Calculated properties

Al2GaPAs2 in #119 by PBE → second-order elastic constant C13 50.48 GPa, second-order elastic constant C33 107.7 GPa, second-order elastic constant C44 54.22 GPa, Poisson's ratio from the Hill-averaged bulk and shear moduli 0.248, empirically estimated Vickers hardness 6.434 GPa, polycrystalline longitudinal sound velocity 5.845 km s⁻¹
NiCo2Fe3 in #123, +3% uniaxial strain along [001] by PBE (remark: doubtful: the average over energy may be far from the value at the Fermi level itself, and can even change the other way) → average DOS within approximately ±0.2 eV of the Fermi level 1.038 states/eV per atom, DOS spin polarization near EF -72.76 %